Calculated properties

crystal  symmetry  theory  HSE06+SOC band gap indirectness (E_dir − Eg) [eV]
PbSnC4N2H16I6  P1  HSE06 with spin-orbit coupling  0.02